V2CO in P4/mmm, tetragonal, using the V2CN cell parameters; RPBE; total magnetic moment per atom 0.18 μB per atom
platinum selenide (PtSe2), two-dimensional crystal; DFT (PBEsol); in-plane ⟨Y_2D⟩ 68.50 N/m
Pt-Ni-Cu-Al compound PtNi3Cu2Al4 in P3m1, trigonal, (10-10) plane strained biaxially by +1%; PW91; DOS near E_F (about ±0.2 eV) 0.514 states/eV per atom; total energy per atom referenced to zero strain 2.043 meV/atom; mean in-plane stress (negative in compression) 2.107 GPa
W4Te3S5, sheet, -0.75% biaxial strain in its plane; WC; calculated energy gap 0.00 eV
AlBN2 in P-6m2; r2SCAN+rVV10; calculated energy gap 3.58 eV
ordered SnSe0.5Te0.5 in Cm, monoclinic; DFT (r2SCAN); mass per unit volume 6.024 g/cc; mean distance to the closest neighbouring atom 2.906 angstrom; unit-cell edge length a 15.04 angstrom; cell length b 4.372 angstrom; c-axis length 12.60 angstrom; lattice parameter β (conventional cell) 117.6 °
tantalum molybdenum carbide (Ta5MoC6) in C2/m, monoclinic; DFT (PBEsol); atomic volume 10.8 Å^3/atom
cadmium zinc sulfide (Cd5ZnS6) in R3, rhombohedral, (0001) plane strained biaxially by -3%; PBE+D3(BJ); m_e* 0.14 mₑ
β-Ge3N4 in P63/m, +0.75% biaxial strain in the (0001) plane; DFT (r2SCAN) (remark: doubtful: it includes the strain energy of another functional's geometry); total energy per atom referenced to zero strain -0.943 meV/atom
Co2Ni in I4/mcm; DFT (PBEsol); total magnetic moment per atom 1.40 μB per atom
ordered InP0.25As0.25Sb0.5 in R3m, rhombohedral; r2SCAN+rVV10; calculated energy gap 0.00 eV
hafnium zirconium oxide (Hf2ZrO6) in I4/mmm, tetragonal, pressurized to 8 GPa; TASK; calculated energy gap 4.80 eV
TiIrPb in P-62m, at 2 GPa; DFT (PBEsol); atomic volume 18.3 Å^3/atom
NaAgTe in Pnma, at 8 GPa; HSE06@PBE; calculated lowest direct bandgap 1.480 eV
WMo3S6Se2 in P3m1; PBE+D3(BJ); unit-cell edge length a 3.179 angstrom; c-axis length 24.49 angstrom; mass per unit volume 6.366 g/cc; mean distance to the closest neighbouring atom 2.423 angstrom; shortest S–neighbor distance in the first coordination shell 2.398 angstrom; longest S–neighbour distance in the first coordination sphere 2.413 angstrom
ordered InSe0.5S0.5, two-dimensional crystal, in-plane ε_xx = ε_yy = +1.5%; HSE06@PBE; calculated lowest direct bandgap 2.356 eV
Mn-Pt-Ni compound Mn2PtNi5 in P4/mmm, tetragonal; SevenNet-l3i5 (machine-learned potential); C44 86.95 GPa; Poisson's ratio from the Hill-averaged bulk and shear moduli 0.330; polycrystalline longitudinal elastic wave velocity v_l 5.076 km/s; aggregate shear-wave velocity V_S 2.559 km/s; elastic Debye temperature θ_D 372.9 K
NbReS2Se2 in R3m, +1% biaxial strain in the (0001) plane; PBE+D3(BJ); total energy per atom referenced to zero strain 2.330 meV/atom; mean in-plane stress (negative in compression) 1.971 GPa
Ta-V-Fe compound TaVFe2 in P4/mmm, tetragonal; DFT (PBEsol); atomic volume 12.5 Å^3/atom
Bi, two-dimensional crystal; DFT (r2SCAN) (remark: doubtful: the k-points may have missed a band edge, or a crossing of bands); ionization potential 4.13 eV
manganese cobalt oxide (Mn2CoO3) in P-3m1, trigonal; RPBE; largest local magnetic moment (spin contribution) 4.407 μB
lithium cadmium hydride (LiCdH2) in P4/mmm, tetragonal; vdW-DF; atomic volume 12.8 Å^3/atom
lead selenide (PbSe), two-dimensional crystal; hybrid DFT (HSE06); electron affinity χ 2.96 eV
ordered GaP0.25As0.75 in Cm, monoclinic; DFT (r2SCAN); ΔH_f -0.46 eV/atom
SnGeN2 in Ima2, +0.5% biaxial strain in the (001) plane; PET-OMAD-S+D3(BJ) (machine-learned potential); total energy per atom referenced to zero strain 0.523 meV/atom; mean in-plane stress (negative in compression) 1.225 GPa
BaSr2MgGe2O8 in P-3m1, -4.5% biaxial strain in the (0001) plane; GLLB-SC (remark: doubtful); directionally averaged hole effective mass (harmonic mean) 1.458 mₑ
Ag5CuSn2 in Pm, -1.5% uniaxial strain along [001]; PET-MAD-S 1.6 (machine-learned potential); total energy per atom referenced to zero strain 0.568 meV/atom; axial stress under uniaxial loading (tensile positive) -0.718 GPa
Cd3SSeTe in P3m1; DFT (PBE) (remark: doubtful: the k-mesh, or the interpolation on it, may be too coarse); Voigt–Reuss–Hill shear modulus 11.72 GPa; modulus of elasticity (Hill average) 32.21 GPa; C11 60.74 GPa; C12 38.04 GPa; Poisson's ratio from the Hill-averaged bulk and shear moduli 0.374; polycrystalline longitudinal elastic wave velocity v_l 3.339 km/s
FeCoNi2 in Pmmm, -2% biaxial strain in the (001) plane; DFT (PBEsol); total magnetic moment per atom 1.38 μB per atom
wurtzite CdS in P63mc; PBE+D3(BJ); ΔH_f -0.70 eV/atom; vs observed: formation enthalpy -162 kJ/mol (α (hexagonal), 298 K)
indium gallium oxide (InGaO3) in Cm, monoclinic, +1% strain applied along the [010] axis; DFT (PBE); longest O–neighbour distance in the first coordination sphere 2.238 angstrom; mean strain normal to the load axis -0.277 %
In5GaNAs5 in Cm, -0.75% uniaxial strain along [001]; DFT-LDA; atomic volume 24.3 Å^3/atom